DFT results

According to r2SCAN, the P-doped (10-12)[1-210] symmetric tilt GB in hcp Ru (1 solute atom per 0.69 nm²) (remark: this method missed its lab check) has an E<sub>seg</sub>,min (from a bulk Ru substitutional site, negative if bound) of -1.50 eV.